Cs2Li3GaO4 (space group Ibam) | HSE06 | theoretical energy band gap: 5.51 eV
monoclinic Al₂Te₄O₁₁ (space group P2₁/c) | r2SCAN+rVV10 | density ρ: 5.13 g/cm^3 | signed distance to the hull of all other phases (positive above): 14 meV atom⁻¹ | cohesive energy of the solid: 4.65 eV/atom